* Pt1 S4 Ta1 [P2/m, No. 10], at p = 1 GPa: LDA DOS near EF (about ±0.2 eV) 0.562 states/eV per atom
* ordered Zr0.5Ti0.5Si [P2/m, No. 10]: GGA-PBE DOS near EF (about ±0.2 eV) 0.491 states/eV per atom, mean magnitude of the group velocity on the Fermi surface 4.127 10⁵ m/s